Within LDA, intermetallic ScCr$_2$Ga$_4$ (I4/mmm) is found to have a DOS within ~0.2 eV of E$_F$ of 0.618 states/eV per atom, a DOS spin polarization near E$_F$ of 3.15 % and a largest on-site spin moment of 0.343 μ_B.
intermetallic LiCaBi (Pnma) was studied in HSE12s, where its theoretical E$_g$^dir equals 1.048 eV.
lithium thallium iron fluoride (LiTl$_2$FeF$_6$) (Fm$\bar{3}$m) was studied in r²SCAN, where its largest on-site spin moment equals 4.166 μ_B.
double perovskite Sr$_2$AlTaO$_6$ (Fm$\bar{3}$m) was studied in HSE06, where its theoretical maximum bandgap in the neighbourhood of the Fermi energy equals 5.144 eV and its theoretical E$_{LUMO}$ − E$_{HOMO}$ equals 5.144 eV.
Within PET-OMAD-S (machine-learned potential), a Ge-for-As substitution (site 1 of 2) in Ga$_2$Al$_2$As$_3$Sb (Cmm2) (substitution level 1/12) is found to have a substitutional energy of 1.1 eV.
The (11-20) surface of Sc4Ag2CuAl (R-3m) (9.5 Å film) was studied in HSE06, where its DOS within ~0.2 eV of E$_F$ equals 0.531 states/eV per atom.
Within r²SCAN, a neutral missing Au atom (next to 4 In and 2 Sb) in gold indium antimonide (Au$_4$In$_3$Sb) (I4/mmm) (supercell size: 32 atoms) is found to have an average displacement of first-nearest-neighbor atoms away from the defect site of 0.042 Å and a maximum change in position of a host atom of 0.152 Å.
A neutral missing Hf atom (next to 2 C and 1 N) in Hf$_8$C$_3$N$_2$ (C2/m) (pure-element reservoirs, 26-atom supercell) was studied in PET-OMAD-S (machine-learned potential), where its formation energy equals 3.6 eV.
intermetallic Ta$_8$Nb$_2$MoW (I4/mmm) was studied in PET-MAD-S 1.6 (machine-learned potential), where its G$_{VRH}$ equals 48.11 GPa, its E$_{VRH}$ equals 129.7 GPa, its max. Γ phonon freq. (computed cell) equals 200.3 cm-1, its E$_{mix}$ (ref. Ta$_4$NbW and Ta$_4$NbMo, both P4/mmm) equals 4.963 meV per atom, its Hill-averaged Poisson ratio equals 0.348 and its longitudinal sound speed in the polycrystalline material equals 3.719 km/s.
A 2D form of barium vanadium fluoride (BaV$_2$F$_{12}$) (P1) (layer number N = 1) was studied in PET-MAD-S 1.6+D3(BJ) (machine-learned potential), where its enthalpy of formation equals -3.3 eV atom⁻¹.
Within PBEsol, CsSbF$_4$ (C2) is found to have a G$_{VRH}$ of 4.95 GPa, an E$_{VRH}$ of 13.40 GPa, a Hill-averaged Poisson ratio of 0.354, a longitudinal sound speed in the polycrystalline material of 2.281 km/s and a S-wave velocity of the polycrystalline material of 1.085 km/s.
Within HSE06, the intermetallic La$_2$NiGa$_6$ (111) surface (Fm$\bar{3}$m) (10.2 Å slab) is found to have a work function φ of 3.8 eV.
Within MACE-MPA-0 (machine-learned potential), a Ru-for-Fe substitution (next to 8 Fe) in iron silicide (Fe$_2$Si) (P$\bar{3}$m1) (substitution level 1/24) is found to have a substitutional energy of 1.2 eV.
Fe substituting for Mn in MnGa12 (Im-3) (1 in 4) was studied in r2SCAN+rVV10 (remark: doubtful: it includes the strain energy of another functional's geometry), where its substitutional energy equals 0.5 eV.
Within MACE-MPA-0 (machine-learned potential), a Mn-for-Cr substitution (site 2 of 3) in chromium boride (Cr$_5$B$_6$) (Cmmm) (substitution level 1/20) is found to have a substitutional energy of 0.1 eV.
Within r²SCAN, intermetallic FePd$_3$Cu (Cmcm) is found to have a net magnetic moment μ of 0.8 μB per atom.
Co$_2$Ni$_2$GeSi$_3$ (Pm) was studied in HSE06, where its DOS within ~0.4 eV of E$_F$ equals 0.176 states/eV per atom.
A (010)-oriented surface of palladium indium antimonide (Pd$_2$InSb) (P2$_1$/c) (9.4 Å slab) was studied in r²SCAN, where its surface energy equals 0.9 J m-2.
Within HSE06, a neutral As vacancy (site 6 of 8) in In3AlAs4 (R3m) (48-atom cell) (remark: doubtful: the moment doesn't fit the electron count, so bands are partly filled on this k-mesh) is found to have a theoretical maximum bandgap in the neighbourhood of the Fermi energy of 0.391 eV, a theoretical E$_{LUMO}$ − E$_{HOMO}$ of 0.000 eV, a total spin magnetic moment of the cell of 0.501 μ_B and a largest on-site spin moment of 0.086 μ_B.
Within HSE06, a (001)-oriented surface of iridium nickel oxide (Ir$_2$NiO$_6$) (P4$_2$/mnm) (4.6 Å slab) is found to have an ionisation energy of 5.4 eV.
Na substituting for Nb in NbAu2 (P6/mmm) (1 in 9) was studied in r²SCAN, where its DOS within ~0.4 eV of E$_F$ equals 0.390 states/eV per atom.
The (010) surface of Ba6Mg5Ag (Cmmm) (9.0 Å film) was studied in N12 (remark: doubtful), where its DOS within ~0.2 eV of E$_F$ equals 1.212 states/eV per atom.
A neutral Ga-on-Ca antisite in calcium nickel gallium carbide (Ca$_2$Ni$_2$GaC) (Immm) (pure-element reservoirs, 24-atom supercell) was studied in PBEsol, where its formation energy equals 1.8 eV.
Within PET-OMat-S+D3(BJ) (machine-learned potential), neutral interstitial Nb in NbSeBr$_3$ (P2/c) (pure-element reservoirs, 40-atom supercell) is found to have a formation energy of 0.3 eV.
Within LAK, strontium phosphide (SrP$_3$) (C2/m) is found to have an optical transition energy (median) of 4.658 eV.
intermetallic Rh$_2$NiZn$_3$ (P$\bar{3}$m1) was studied in r²SCAN, where its DOS within ~0.4 eV of E$_F$ equals 0.470 states/eV per atom.
A neutral Ta-on-W antisite (14-fold site) in intermetallic Ta$_2$W$_3$Mo$_2$ (C2/m) (pure-element reservoirs, 28-atom supercell) was studied in PBEsol, where its formation energy equals -0.2 eV.
Within HSE06+D3(BJ), a 2D form of ruthenium sulfide (RuS) (P4/nmm) (layer number N = 1) is found to have a theoretical band gap of 0.0 eV.
A neutral missing Ga atom (site 4 of 5) in gallium aluminum antimonide (Ga$_5$Al$_2$Sb$_7$) (R3m) (supercell size: 42 atoms) was studied in r²SCAN, where its theoretical E$_{LUMO}$ − E$_{HOMO}$ equals 0.000 eV.
Within N12-SX, the CdGeO$_3$ (001) surface (C2/c) (7.9 Å slab) (remark: doubtful: it includes the strain energy of another functional's geometry) is found to have a surface energy of 1.1 J m-2.
An Al-for-vanadium substitution in hafnium vanadium oxide (HfV$_2$O$_6$) (C2/m) (substitution level 1/6) was studied in HSE06, where its theoretical maximum bandgap in the neighbourhood of the Fermi energy equals 1.376 eV, its theoretical E$_{LUMO}$ − E$_{HOMO}$ equals 1.376 eV, its total spin magnetic moment of the cell equals 4 μ_B and its largest on-site spin moment equals 0.788 μ_B.
A sheet of Mg2MnCl6 (C2/m) (1 layer) was studied in r2SCAN+rVV10, where its net magnetic moment μ equals 0.6 μB per atom.